First-principles data

A (110) slab of MgIr8 (about 12 Å thick ({100} on the underlying cubic axes), with Ru for the outermost Ir) was studied in DFT (PBEsol), where its mean distance to the nearest neighbour equals 2.622 Å, its height between the outermost atoms equals 9.418 Å and its distance from a replaced site to the nearest atom of the rest of the film equals 2.581 Å.